First-principles data

The (210) face of ZrNbSi (zirconium niobium silicide) in Pnma, orthorhombic was studied in r2SCAN, where its work function φ equals 4.21 eV.
Zn3MoN4 in Pmn21 was studied in r2SCAN, where its net magnetization equals 0.00 μ_B/atom.
HgP (mercury phosphide) in R-3m, rhombohedral was studied in HSE06, on the structure from r²SCANh, of the electrons alone, at long wavelengths, where its refractive index n (HSE06) equals 4.728 and its HSE06 birefringence equals 1.342.
Al1 As1 Ga1 P1 in R3m, rhombohedral (temperature: 300) was studied in Boltzmann equation in r²SCAN, where its κl,avg (300 K, phonon BTE, r2SCAN) equals 47.46 W/mK, its smallest principal value of the lattice thermal conductivity tensor at 300 K calculated with the r²SCAN functional equals 38.98 W/mK, its ratio of the largest to the smallest principal lattice thermal conductivity at 300 K calculated with r2SCAN equals 1.33, its mean relative phonon linewidth at 300 K (r2SCAN) equals 0.4 % and its r2SCAN BTE coherent share of κ_lat at 300 K equals 0.20 %.